Calculated properties

r²SCAN gives Ga2Pd3 (R-3m) a D(EF) of 0.18 per eV per atom.

r²SCAN gives Co3Sc2Si (P63/mmc) a C11 of 261 GPa, a C12 of 125 GPa, a C13 of 63.2 GPa, a C33 of 225 GPa and a C44 of 51.0 GPa.

r²SCAN predicts that AuNb2TiN (P4/mmm) has an average QTAIM charge of Ti of 1.38 e, an average QTAIM charge of Nb of 1.17 e, an average QTAIM charge of Au of -1.80 e and an average QTAIM charge of N of -1.92 e.

r²SCAN gives Ru2PdPt3 (P4/mmm) a Ru magnetic moment of 0.55 μB and a Pd magnetic moment of 0.11 μB.

r²SCAN predicts that ZnCoKH6 (P312) has an electron effective mass m* of 1.30 m0.

r²SCAN gives InPt9Mg2 (P4/mmm) a n(Pt 5d) per atom summed over filled states of 9.0, a centre of gravity of the occupied Pt 5d states with respect to the Fermi energy of -3.25 eV, a n(In 5s) per atom summed over filled states of 1.2, a centre of gravity of the occupied In 5s states with respect to the Fermi energy of -6.25 eV, a n(In 5p) per atom summed over filled states of 2.1 and a centre of gravity of the occupied In 5p states with respect to the Fermi energy of -4.73 eV.

HSE gives Gd4Se3S4 (C2/m) a theoretical Eg^dir of 2.63 eV.

r²SCAN predicts that Al5Zn2Ta (C2/m) has a nearest-neighbour Zn–Zn distance of 2.54 Å, a closest Zn–Al contact distance of 2.62 Å and a closest Ta–Al contact distance of 2.72 Å.

r²SCAN gives Ca3La3Sn4 (Amm2) a net spin magnetisation including spin-orbit coupling of 1.13 μB per formula unit.

r2SCAN+U predicts that V2CaO5 (Cmcm) (remark: elastically unstable) has a D_calc of 3.20 g/cm3.

r2SCAN+U+rVV10 predicts that K3TiCl6 (P21/c) has a me*[001] of 6.6 m0 and an electron effective mass along the b axis of 15 m0.

r2SCAN+U predicts that Sr3CoRuO6 (C2/c) has a C44 of 53.0 GPa, a C55 of 73.0 GPa, a C66 of 62.0 GPa, a C15 of 18.4 GPa, a C25 of -11.3 GPa and a C35 of -5.3 GPa.